DFT results

| Formula | Symmetry | System | Functional | Remark | Result |
|---|---|---|---|---|---|
| ZrTi2Ru | P4mm | - | r²SCAN+SOC | - | near-Fermi-level density of states (DOS, window half-width ≈ 0.2 eV) 1.200 states/eV per atom; average Fermi velocity 2.820 10⁵ m/s |
| indium (In) | Cmcm | - | DFT (PBEsol) | doubtful: the k-mesh, or the interpolation on it, may be too coarse | near-Fermi-level density of states (DOS, window half-width ≈ 0.2 eV) 0.469 states/eV per atom |
| WGeSi | C2/c | - | DFT (PBEsol) | - | near-Fermi-level density of states (DOS, window half-width ≈ 0.2 eV) 0.386 states/eV per atom; polycrystalline shear modulus in the Voigt-Reuss-Hill approximation 102.3 GPa; polycrystalline Young's modulus (Hill) 263.7 GPa; direction-averaged Drude plasma frequency 3.577 eV; direction-averaged ρλ 18.35 10⁻¹⁶ Ω m²; isotropic Poisson ratio (VRH) 0.289 |
| BaSrZn | F-43m | - | DFT (r2SCAN) | - | near-Fermi-level density of states (DOS, window half-width ≈ 0.2 eV) 1.434 states/eV per atom; average Fermi velocity 2.902 10⁵ m/s; direction-averaged Drude plasma frequency 2.746 eV; direction-averaged ρλ 19.41 10⁻¹⁶ Ω m² |
| BaPdSiGe2 | I4mm | - | r²SCAN+SOC | - | near-Fermi-level density of states (DOS, window half-width ≈ 0.2 eV) 0.377 states/eV per atom |
| ZrAuZn4 | P6/mmm | - | OFR2 | - | near-Fermi-level density of states (DOS, window half-width ≈ 0.2 eV) 0.396 states/eV per atom |
| Ta5W | P-3m1 | at 16 GPa | DFT (r2SCAN) | - | near-Fermi-level density of states (DOS, window half-width ≈ 0.2 eV) 1.014 states/eV per atom |
| Ti3STe5 | P3m1 | - | rVV10 | - | near-Fermi-level density of states (DOS, window half-width ≈ 0.2 eV) 0.533 states/eV per atom; polycrystalline shear modulus in the Voigt-Reuss-Hill approximation 18.28 GPa; polycrystalline Young's modulus (Hill) 46.14 GPa; second-order elastic constant C11 81.99 GPa; second-order elastic constant C12 23.22 GPa; second-order elastic constant C13 16.75 GPa |